{"compound": "isolated W adatom on Ta(110) whose top layer contains Pd at a fraction of 1/4", "method": "r²SCAN+rVV10", "remark": "this method missed its lab check on metal adatoms; the added element's arrangement is assumed", "adsorption energy from the free atom (negative if bound) [eV]": -6.150}
{"compound": "intergranular diffusion of P along the Σ5 (210)[001] symmetrical tilt boundary in fcc Rh", "method": "r2SCAN", "remark": "this method missed its lab check", "segregation energy from its most stable site in bulk Rh (negative if bound) [eV]": -1.89}
{"compound": "As2Se3 with an amorphous structure", "system": "one CO molecule, closest guest–host pair C···Se at 3.07 Å, in one cell's bottleneck centred 2.17 Å from the nearest atom of the glass without the guest", "method": "r²SCAN on r²SCAN+rVV10 geometries", "remark": "not checked against measurements; a learned potential made the glass", "barrier to permeation (highest point of the easiest path through the glass, relative to the free gas) [eV]": 0.79, "barrier to diffusion (highest point of the easiest path through the glass, relative to the lowest site) [eV]": 0.78}
{"compound": "Si0.5Ge0.5(100)-(2×1), with one Cl on each dimer atom", "system": "etch step (*Si)GeCl3 + Cl2(g) → *SiCl + GeCl4(g) (Cl2 breaking the last Ge-Si back bond; once the site has reacted with 2 Cl2), at the Ge that starts bonded to Cl at 2.18, Cl at 2.18, Cl at 2.19, Cl at 2.77 and Si at 2.53 Å, whose 2.53 Å bond breaks, 1.22 nm² cell", "method": "r²SCAN+rVV10", "remark": "not checked against measurements; includes the strain of a crowded layer; may include the relief of strain in an etched pit; one random arrangement of the alloy", "reaction energy (from the separated reactants to the separated products) [eV]": -3.83}
{"compound": "CH3CH(CH2)NH2 adsorbed on the (100) facet of NiAl with Al as the terminating layer", "method": "rev-vdW-DF2", "shortest bond from adsorbate C to surface Al [Å]": 2.03, "shortest bond from adsorbate N to surface Al [Å]": 2.03, "longest C-C bond length within the adsorbate [Å]": 1.53, "C-N bond length within the adsorbate [Å]": 1.51}
{"compound": "cubic BN (boron nitride)", "space_group": "F-43m, no. 216", "system": "interstitial H, total spin moment of 0 μB in the +1 charge state and 1 μB in the 0 charge state", "method": "DD-r²SCAN", "remark": "such values missed their lab check", "vertical emission energy if radiative (electron capture at charge +1) [eV]": 1.35, "vertical photoionization energy (electron release from charge 0) [eV]": 3.23, "vertical emission energy if radiative (hole capture at charge 0) [eV]": 3.45, "vertical photoionization energy (hole release from charge +1) [eV]": 5.33}
{"compound": "Rh adatom at a close-packed Pt(100) step", "method": "RPBE", "remark": "the same calculation in r2SCAN+rVV10 missed its lab check on barriers; functionals disagree on its spin", "hopping barrier on the upper terrace [eV]": 1.003, "hopping barrier along the step's foot [eV]": 0.695, "barrier for descending the step by a hop, from its upper edge [eV]": 1.137, "Ehrlich-Schwoebel barrier by a hop (descent saddle less terrace saddle) [eV]": 0.109, "barrier for descending the step by exchange, from its upper edge [eV]": 0.758, "Ehrlich-Schwoebel barrier by exchange (descent saddle less terrace saddle) [eV]": -0.271}
{"compound": "bare (10-10) facet of hexagonal wurtzite ZnO", "system": "S atom (in C2H5S; bonded to C, and to Zn of the surface; accepting an H bond from O) of reacted EtSH (split into C2H5S (on Zn) and H (on O)), coverage = 0.75/nm2", "method": "r²SCAN ΔSCF on r²SCAN+rVV10 geometries", "remark": "not checked against measurements; other products may be lower", "core-level S 2p3/2 binding-energy shift (relative to S bonded to H and C in gaseous EtSH) [eV]": -2.52, "initial-state part of the S 2p3/2 shift (relative to S bonded to H and C in gaseous EtSH) [eV]": -0.41, "final-state (screening) part of the S 2p3/2 shift (relative to S bonded to H and C in gaseous EtSH) [eV]": -2.11}
{"compound": "an O vacancy near the interface of amorphous ZrO2 on amorphous SiO2", "system": "5.7 Å into the amorphous ZrO2 from interface 2, at a site bonded to 3 Zr", "method": "HISS", "remark": "one site in one model; the glass itself may hold the carrier; the same calculation in HSE06 missed its lab check", "transition level above valence band of amorphous ZrO2 (0/-1) [eV]": 5.34, "transition level above valence band of amorphous ZrO2 (-1/-2) [eV]": 5.50}
{"compound": "monoclinic zirconia", "system": "Si substitutional on Zr adjacent to a Ga substitutional on Zr, charge 0, spin 1/2, about C1 symmetry, nucleus: Zr with 7 O at 2.04 to 2.36 Å, 2.16 Å from the atom with the most spin", "method": "HSE06", "remark": "a lower, rearranged state exists; the isotropic part is numerically unsure by about 3 MHz; the isotropic part lacks core polarization", "principal ⁹¹Zr hyperfine value (smallest in size) [MHz]": 7.28, "principal ⁹¹Zr hyperfine value (middle in size) [MHz]": 8.34, "principal ⁹¹Zr hyperfine value (largest in size) [MHz]": 9.04}
{"compound": "amorphous 3:2:1 indium-gallium-zinc oxide", "system": "Ga atom (bonded to 4 O; 3.59 Å from the defect) at interstitial H (charge +1; as a hydroxyl; nearest metals Ga at 2.5 Å, In at 2.6 Å, In at 2.8 Å, In at 3.1 Å and In at 3.3 Å)", "method": "r2SCAN", "remark": "such values missed their lab check; a learned potential made the glass", "quadrupole coupling C_Q of ⁷¹Ga [MHz]": -15.0, "field-gradient asymmetry η": 0.79}
{"compound": "interstitial O near the interface of amorphous SiO2 on monolayer MoS2", "system": "7.8 Å into the amorphous SiO2 from interface 2, bonded to 1 O + 1 Si at charge 0, bonded to 2 Si at charge -2", "method": "TASK", "remark": "one site in one model; a metastable level in HSE06; the same calculation in HSE06 missed its lab check", "transition level above valence band of monolayer MoS2 (0/-1) [eV]": 1.24, "transition level above valence band of monolayer MoS2 (-1/-2) [eV]": 0.37}
{"compound": "a single Ru adatom at an A step (with a square microfacet) of Au(111)", "method": "r²SCAN+rVV10", "remark": "the adatom is metastable, as it's lower once it enters or rearranges the surface", "energy at the step's foot relative to the terrace [eV]": -1.059}
{"compound": "baddeleyite-type hafnium oxide", "system": "Sn substitutional on Hf adjacent to a Sn substitutional on Hf, charge -1, spin 1/2, about C1 symmetry, nucleus: Hf with 7 O at 2.06 to 2.24 Å, 4.0 Å from the atom with the most spin", "method": "DD-PBE0 on HSE06 geometries", "remark": "this charge is never the stable one", "net spin on the atom (in its Voronoi cell) [electrons]": 0.008}
{"compound": "Fe-doped layered hexagonal GaN (8.33% of cation sites, layers held flat)", "system": "0 GPa, Ga44Fe4N48 quasirandom supercell, single configuration", "method": "r²SCAN+rVV10", "volume per cation site [Å³]": 22.20, "c/a ratio": 1.412, "net spin moment of the cell (from a start with parallel spins) [μB]": 20}
{"compound": "wurtzite GaN with Li on 12.5% of the cation sites and Ta on 12.5% of the cation sites", "system": "stress-free, one quasi-random Ga36Li6Ta6N48 cell, uniform polarization reversal through the layered hexagonal structure", "method": "r²SCAN+rVV10", "remark": "not checked against measurements", "switching barrier [meV per formula unit]": 208.7, "energy of the reversed state relative to the start, with the dopants left in place [meV per formula unit]": -13.8, "spontaneous polarization (half the charge switched along c) [μC/cm²]": 115.7}
{"compound": "commensurately grown Si0.5Ge0.5 on the (001) surface of silicon", "system": "Ge atom (bonded to 2 Si at 2.38 to 2.40 Å and 2 Ge at 2.42 to 2.45 Å; 3.8 Å from the defect's centre; 2.1 Å into the Si0.5Ge0.5 from the interface) at a Ge vacancy (charge -1; spin moment 1 μB; 4.9 Å into the Si0.5Ge0.5 from the interface) in a stack", "method": "HSE06 ΔSCF", "remark": "atoms' shifts narrowly missed their lab check; one small model of the interface; the mean of any spin-split line", "core-level Ge 2p binding-energy shift (relative to the mean line inside the Si0.5Ge0.5 without the defect) [eV]": -0.30}
{"compound": "amorphous In-Ga-Zn oxide (In:Ga:Zn = 2:3:1)", "system": "O atom (bonded to 3 Ga; 2.97 Å from the defect) at an O vacancy (charge 0; the missing O was bonded to 2 In and 2 Ga; nearest metals Ga at 1.6 Å, In at 2.0 Å, In at 2.2 Å, Ga at 2.2 Å and Zn at 3.5 Å)", "method": "r2SCAN", "remark": "such values missed their lab check; a learned potential made the glass", "quadrupole coupling C_Q of ¹⁷O [MHz]": 4.62, "field-gradient asymmetry η": 0.81}
{"compound": "monoclinic NiSe7Ta2", "space_group": "C2/m, no. 12", "system": "crystal structure from r2SCAN, cell edges b, a, c in order of increasing length", "method": "r²SCAN + SOC + Boltzmann transport with a constant mean free path", "remark": "the same calculation in r2SCAN missed its lab check; without dispersion, so weakly bound layers or chains may lie too far apart; its Fermi surface is small, so slight doping could change this greatly; so anisotropic that a polycrystal's value can lie far from the mean", "apparent carrier density from the size of the mean Hall coefficient at 295 K [×10²² cm⁻³]": 0.192, "Hall mobility at 295 K per nm of mean free path [cm²/(V s)]": 2.03}
{"compound": "MoSi2(s) formation via Mo(PF3)6(g) + 4 SiH3Cl(g) → MoSi2(s) + 6 PF3(g) + 2 SiCl2(g) + 6 H2(g)", "method": "optB88-vdW//rev-vdW-DF2", "remark": "this method missed its lab check, putting depositions too far uphill", "reaction free energy with each gas at 1 bar (200 °C) [eV]": -2.42, "reaction free energy with each gas at 1 bar (300 °C) [eV]": -3.70, "reaction free energy with each gas at 1 bar (400 °C) [eV]": -4.97}
{"compound": "gaseous Ni(O2CH)", "system": "name: (formato)nickel", "method": "G0W0@ωB97X-D3(BJ)//ωB97X-D3(BJ)", "remark": "not checked against measurements", "binding energy of occupied level 7 (counted from the highest, with levels of like energy grouped) [eV]": 10.2, "binding energy of occupied level 8 (counted from the highest, with levels of like energy grouped) [eV]": 11.1, "binding energy of occupied level 9 (counted from the highest, with levels of like energy grouped) [eV]": 11.2, "binding energy of occupied level 10 (counted from the highest, with levels of like energy grouped) [eV]": 11.7, "binding energy of occupied level 11 (counted from the highest, with levels of like energy grouped) [eV]": 11.9, "binding energy of occupied level 12 (counted from the highest, with levels of like energy grouped) [eV]": 12.1}
{"compound": "reaction of the F⁻ anion with SiH2(OH)–SnH3 (model compound for SiGeSn) that cleaves the Si–Sn linkage in water", "system": "3 additional explicit water molecules, 1 M etchant, associative mechanism", "method": "ωB97M-V/SMD//B3LYP-D4", "remark": "this method missed its lab check; no saddle was found, so a constrained structure stands in for it", "electronic energy of the first transition state relative to the separated reactants (Si-F forms) [kJ/mol]": -29.4, "electronic energy of the second transition state relative to the separated reactants (Si-Sn breaks) [kJ/mol]": -44.1}
{"compound": "cubic scandium oxide", "system": "Sc vacancy defect adjacent to a Ca substitutional on Sc, at the lowest point of the migration energy curve", "method": "HSE06", "remark": "the pair may not be bound; a rival form or path lies close; not checked against measurements", "relaxation volume (charge -4, Fermi level at the valence band top) [Å³]": 20.7, "relaxation volume (charge -4, Fermi level at the conduction band bottom) [Å³]": 15.5}
{"compound": "trigonal Al3Ni2", "space_group": "P-3m1, no. 164", "system": "Ni vacancy defect adjacent to interstitial W, in a hole beside the vacant site", "method": "r2SCAN", "remark": "not checked against measurements", "formation energy relative to that of W on Ni's site [eV]": -0.62, "formation energy relative to that of W's most stable site (extreme Ni-rich limit, where a native defect costs no energy) [eV]": 1.37, "formation energy relative to that of W's most stable site (extreme Al-rich limit, where a native defect costs no energy) [eV]": 0.38, "formation energy relative to that of W's most stable site (chemical potentials midway between their two extremes) [eV]": 0.88}
{"compound": "bare (101) surface of anatase TiO2", "system": "I atom (bonded to Hf) of intact adsorbed HfI4, coverage = 0.86/nm2", "method": "HSE06 ΔSCF on r²SCAN+rVV10 geometries", "remark": "its lab check passed, but had no case like this", "core-level I 3d5/2 binding energy (from the vacuum level of the adsorbate-free surface, calibrated to one measured line) [eV]": 623.70}
{"compound": "indium zinc oxide (amorphous, 1 In per 3 Zn)", "system": "O atom (bonded to 1 In and 3 Zn; to 2 In and 2 Zn without the defect; 2.64 Å from the defect) at an O vacancy (charge 0; the missing O was bonded to 4 Zn; nearest metals Zn at 1.2 Å, Zn at 1.5 Å, Zn at 2.6 Å, Zn at 3.0 Å and Zn at 3.0 Å)", "method": "HSE06 on r²SCAN geometries", "remark": "such values missed their lab check; a learned potential made the glass; it may ionize in a larger cell; includes a lasting rearrangement of the glass", "quadrupole coupling C_Q of ¹⁷O [MHz]": -2.19}
{"compound": "aqueous cleavage of the Si-Si bond of Si(OH)3-SiH2CH3 (a cluster model of carbon-doped silicon) by water", "system": "pure water, 3 explicit water molecules added, via the associative pathway", "method": "DLPNO-CCSD(T)/CBS//B3LYP-D4 plus ωB97M-V/SMD solvation", "remark": "this method missed its lab check", "Gibbs energy of the reactant complex relative to the separated reactants (25 °C) [kJ/mol]": 13.6, "Gibbs energy of the first transition state relative to the separated reactants (Si-O forms and 3 H transfers, 25 °C) [kJ/mol]": 118.8, "Gibbs energy of the intermediate relative to the separated reactants (adduct, 25 °C) [kJ/mol]": 58.0, "Gibbs energy of the second transition state relative to the separated reactants (Si-Si breaks and 4 H transfers, 25 °C) [kJ/mol]": 135.6, "Gibbs energy of the product complex relative to the separated reactants (25 °C) [kJ/mol]": -100.2}
{"compound": "cleavage of AlCl3* into AlCl2* + Cl* on a RuAl(100) slab terminated by Al and pre-covered by 2.5 acac per nm²", "system": "1.61 nm² cell, acac: acetylacetonate", "method": "harmonic transition-state theory on r²SCAN+rVV10//rev-vdW-DF2", "remark": "the same calculation in rev-vdW-DF2 missed its lab check on clean surfaces' barriers; the saddle has no imaginary mode on a rigid slab; may be too fast, as any rise to the separated fragments isn't counted", "log10 of the forward rate constant in s⁻¹ (200 °C)": 2.7, "log10 of the forward rate constant in s⁻¹ (300 °C)": 4.4, "log10 of the forward rate constant in s⁻¹ (400 °C)": 5.7}
{"compound": "bare GaN(10-10)", "system": "surface Ga atom (bonded to 3 N, and to C of the adsorbate; level with the adsorbate-free surface's top heavy atom; one of 2 alike) beside intact adsorbed MgCp2, coverage 1.01 per nm²", "method": "r²SCAN+rVV10", "remark": "partly dissociated, with a bond stretched by over 18%", "shortest bond length Ga-N [Å]": 1.85, "longest bond length Ga-N [Å]": 1.95, "bond length Ga-C (to the adsorbate) [Å]": 2.27}
{"compound": "clean InAs(110)", "system": "reaction Bi(CH3)3(g) → Bi(CH3)2* + CH3* (dissociative adsorption; Bi(CH3)2 goes to the As atom and CH3 to the In atom) at two bonded surface atoms (bare In and bare As), 1.57 nm² cell", "method": "RPBE//r²SCAN+rVV10", "remark": "r2SCAN+rVV10 missed its lab check on barriers; a higher saddle may lie on the way; a lower path may exist", "activation barrier (from the adsorbed state) [eV]": 1.32, "transition-state energy (relative to the separated reactants) [eV]": 1.37, "reverse barrier [eV]": 1.49, "overall barrier (largest rise from any state to a later one) [eV]": 1.37}
{"compound": "gas-phase Hf(CH3)I3 + Al(CH3)3 ligand-exchange product complex before dissociation into Hf(CH3)2I2 and Al(CH3)2I", "system": "total electron spin 0", "method": "r²SCAN-D4//ωB97X-D3(BJ)", "remark": "not checked against measurements", "enthalpy at 298 K relative to the separated reactants [kJ/mol]": -48.8}
{"compound": "a Si vacancy near the interface of SiO2 on the polar faces of 4H-SiC (model 4)", "system": "6.4 Å into the 4H-SiC from interface 2, the C face, (000-1), of 4H-SiC against SiO2, at a site bonded to 4 C", "method": "HSE06", "remark": "one site in one model; the defect moves or rebonds away from this site; a broken-symmetry spin state; this method missed its lab check", "vertical level above valence band of 4H-SiC (charge +1 to 0) [eV]": 2.55, "relaxation energy after the vertical transition (charge +1 to 0) [eV]": 0.56, "vertical level above valence band of 4H-SiC (charge 0 to +1) [eV]": 1.46, "relaxation energy after the vertical transition (charge 0 to +1) [eV]": 0.53, "mass-weighted displacement ΔQ between the charge states (+1/0) [amu^½ Å]": 2.1}